Simulation summary

[HSE06 hybrid DFT] K₆OTe₂ [Fm3̄m]: theoretical E_gap = 2.10 eV